Calculated properties

- tetragonal MgNaSb (P4/nmm): r2SCAN+rVV10 sodium phonon band centre 118 cm^-1, magnesium phonon band centre 223 cm^-1, antimony phonon band centre 98 cm^-1
- LiInMo3O8 (P3m1): r2SCAN+U per-axis rms displacement of Li atoms from equilibrium at 298 K 0.097 Å, per-axis rms displacement of In atoms from equilibrium at 298 K 0.059 Å, per-axis rms displacement of Mo atoms from equilibrium at 298 K 0.052 Å, per-axis rms displacement of O atoms from equilibrium at 298 K 0.069 Å